DFT results

Q: What does PBEsol give for trigonal Pb2H2O2ClBr (P3m1)?
A: The theoretical band gap is 2.88 eV.

Task: estimate the r2SCAN result for tetragonal ZnHfBi (P4/nmm).
Answer: theoretical band gap 0.00 eV

Task: estimate the DD-r²SCANH+SOC result for monoclinic InGaBAlP4 (Pm).
Answer: theoretical band gap 1.26 eV

Q: What does r2SCAN give for orthorhombic V2Ni2PtPd (Pmm2) (-0.5% biaxial strain in the (100) plane)?
A: The theoretical band gap is 0.00 eV.